Within PBE+D3, a (11-20) slab of ordered AlP0.5As0.5 in P3m1, no. 156 (thickness t = 7.9 Å) is found to have an E_vac − E_CBM of 3.7 eV.

Within DFT-PBE, a (11-20) slab of wurtzite CdTe (thickness t = 9.3 Å) is found to have an E_vac − E_CBM of 3.9 eV. When CdTe (cubic, F-43m) is measured, the electron affinity is 4.4 eV.

Within HSE06@PBE, a 2D slab of ordered InSe0.5S0.5 in R3m, no. 160 (2-layer-thick film) (remark: doubtful) is found to have an E_vac − E_CBM of 4.7 eV.

Within DFT-PBE, the (110) surface of SnSi3 in C2/m (7.7 Å film, hydrogen-capped) is found to have an E_vac − E_CBM of 3.1 eV.

The (100) surface of InAgTe2 in P-421m (7.3 Å film) was studied in DFT (r2SCAN), where its E_vac − E_CBM equals 4.3 eV.

A (11-20) slab of C2 Hf1 Si1 in R3m, no. 160 (thickness t = 9.9 Å) was studied in WC, where its E_vac − E_CBM equals 2.7 eV.

A (0001) slab of beta-Si3N4 (thickness t = 5.8 Å) was studied in RPBE, where its E_vac − E_CBM equals 3.7 eV. Experimentally, Si3N4 (amorphous) has an electron affinity of 2.1 eV.

A (100) slab of tetragonal HfO2 (thickness t = 8.9 Å) was studied in DFT-PBEsol, where its E_vac − E_CBM equals 1.9 eV. In experiments on HfO2 (phase not stated), the electron affinity is 2.5 eV.